crystal, symmetry, case, method, Zr magnetic moment [Bohr magnetons], trace of the relaxation volume tensor [Å³], minimum Zr-Hf distance [Å]
Hf, No. 194, Zr_Hf defect, r2SCAN, 0, 1.1, 3.14